EV93 run on selenium trioxide in R-3c finished: direction-averaged hole mass mh (harmonic mean) = 2.482 m0
LMBJ run on BaSr3Mg2Si4O14 in Cm (remark: doubtful) finished: direction-averaged hole mass mh (harmonic mean) = 4.563 m0
r2SCAN run on Na3AgAu2C6 in C2/m finished: direction-averaged hole mass mh (harmonic mean) = 0.863 m0, VRH shear modulus G = 23.07 GPa, Young's modulus E in the Hill approximation = 59.61 GPa, enthalpy of mixing ΔH_mix from the P4/mmm end members NaAgC2 and NaAuC2 = -2.418 meV atom⁻¹, VRH Poisson's ratio = 0.292, vL (polycrystal) = 4.001 km/s
r2SCAN run on Cs2UI4Br2 in I4/mmm (remark: doubtful: the gap is so narrow that the bands may be inverted) finished: direction-averaged hole mass mh (harmonic mean) = 2.126 m0
PBEsol run on Ag2HgSiS4 in Pmn21 finished: direction-averaged hole mass mh (harmonic mean) = 0.796 m0
PBEsol run on Cs2AgCoI6 in P-3m1 finished: direction-averaged hole mass mh (harmonic mean) = 1.872 m0
optB88-vdW run on BaHfSe3 in Cmcm finished: direction-averaged hole mass mh (harmonic mean) = 0.768 m0
mBJ run on Sn3GeS4Se4 in P222 finished: direction-averaged hole mass mh (harmonic mean) = 2.599 m0
r2SCAN run on MgCdZn3Te5 in Cm finished: direction-averaged hole mass mh (harmonic mean) = 0.270 m0
HSE06 run on HfTi3Pd4In2Sb2 in C2 finished: direction-averaged hole mass mh (harmonic mean) = 0.777 m0
r2SCAN run on Al3GaSb2As2 in Amm2 finished: direction-averaged hole mass mh (harmonic mean) = 0.243 m0, enthalpy of mixing ΔH_mix from the Cmmm end members Al2SbAs and Ga2SbAs = 5.145 meV atom⁻¹
EV93 run on CsAuTe2Se in C2/c finished: direction-averaged hole mass mh (harmonic mean) = 0.973 m0
PBEsol run on tribarium tungstate in R-3 (remark: doubtful) finished: direction-averaged hole mass mh (harmonic mean) = 3.902 m0
r2SCAN run on KLi7O4 in P-43m finished: direction-averaged hole mass mh (harmonic mean) = 3.157 m0
r²SCAN+D3(BJ) run on SrHOBr in P63mc finished: direction-averaged hole mass mh (harmonic mean) = 1.365 m0
r2SCAN run on RbAu2AsS4 in I222 finished: direction-averaged hole mass mh (harmonic mean) = 0.734 m0
MS-PBEl run on In3Ga3S2Te4 in Cm finished: direction-averaged hole mass mh (harmonic mean) = 0.645 m0
rVV10 run on MgMn2O8 in P-3m1, sheet, 2 layers (remark: doubtful) finished: direction-averaged hole mass mh (harmonic mean) = 2.130 m0
PBEsol run on K3In2Br5 in I4/mmm finished: direction-averaged hole mass mh (harmonic mean) = 0.377 m0, VRH shear modulus G = 7.36 GPa, Young's modulus E in the Hill approximation = 19.38 GPa, elastic stiffness coefficient c11 = 27.42 GPa, elastic stiffness coefficient c12 = 19.33 GPa
LDA run on GeI2 in R-3m finished: direction-averaged hole mass mh (harmonic mean) = 1.729 m0
LDA run on K2HgTe2 in C2/m finished: direction-averaged hole mass mh (harmonic mean) = 0.952 m0
AM05 run on CaMgC3 in Pmn21 finished: direction-averaged hole mass mh (harmonic mean) = 1.349 m0, VRH shear modulus G = 27.21 GPa, Young's modulus E in the Hill approximation = 72.60 GPa, maximum zone-centre vibrational frequency of the computational cell = 1766 cm-1, VRH Poisson's ratio = 0.334, vL (polycrystal) = 6.883 km/s
rev-vdW-DF2 run on CaTeMoO6 in P-421m (remark: doubtful) finished: direction-averaged hole mass mh (harmonic mean) = 2.506 m0
LDA run on NaAuBr2 in R-3m (remark: doubtful) finished: direction-averaged hole mass mh (harmonic mean) = 1.548 m0